The (11-20) surface of GdAgS2 in R3m (4.4 Å film) was studied in PBE, where its surface energy σ equals 0.40 J/m².

The (11-20) face of Zn2AsBr in R3m, No. 160 (film 8.1 angstroms in thickness) was studied in WC (remark: doubtful: it includes the strain energy of another functional's geometry), where its surface energy σ equals 0.30 J/m².

Within PBE, the (110) face of orthorhombic Be<sub>3</sub>ZnO<sub>4</sub> in Amm2, No. 38 (thickness t = 6.4 Å) (remark: doubtful: it includes the strain energy of another functional's geometry) is found to have a surface energy σ of 1.51 J/m².

Within SevenNet-0 (machine-learned potential), the (001) face of monoclinic GdGaO<sub>3</sub> (gadolinium orthogallate) in C2/m, No. 12 (thickness t = 17.3 Å) is found to have a surface energy σ of 1.63 J/m².

Within PBE, the (001) face of orthorhombic ZrTa<sub>2</sub>C<sub>3</sub> in Immm, No. 71 (thickness t = 4.8 Å) is found to have a surface energy σ of 3.84 J/m².

Within PBEsol, the (110) face of chalcopyrite silver gallium sulfide in I-42d, No. 122 (thickness t = 6.0 Å) is found to have a surface energy σ of 0.45 J/m².

The (11-20) face of rhombohedral bismuth (thickness t = 11.5 Å) was studied in PBE, where its surface energy σ equals 0.36 J/m². In the lab, Bi (phase not stated) shows a mean surface energy of 0.501 J/m² (509 to 518 K).

Within PET-MAD-S 1.6 (machine-learned potential), the (110) face of cubic LaB<sub>6</sub> (lanthanum hexaboride) in Pm-3m, No. 221 (thickness t = 11.8 Å) is found to have a surface energy σ of 2.72 J/m².